First-principles data

| Crystal | Space group | Case | Theory | Remark | Result |
|---|---|---|---|---|---|
| ordered Cd0.8Zn0.2O | R3m | - | MACE-MPA-0 (machine-learned potential) | without LO-TO splitting | highest zone-center phonon 504 cm⁻¹ |
| In3Ag2Co2Sb3 | P3m1 | -3.6% uniaxial strain along [1-100] | r2SCAN+SOC | - | density of states within about 0.2 eV of the Fermi level 0.498 states/eV per atom; uniaxial stress, positive in tension -2.316 GPa |
| NaBrF6 | R-3m | - | HSE06 | - | volume 15.8 Å³ per atom |
| Hf2RhAu3 | P4mm | - | LDA | - | volume 16.9 Å³ per atom |